Computed values

| Formula | Space group | Method | Field gradient Vzz (Ag) [×10²¹ V/m²] | Field gradient's asymmetry (Ag) | Field gradient Vzz (Sn) [×10²¹ V/m²] | Field gradient's asymmetry (Sn) |
|---|---|---|---|---|---|---|
| CeAg₂SnBr₈ | P2/m, monoclinic | r2SCAN+rVV10 | 3.22 | 0.19 | -6.36 | 0.32 |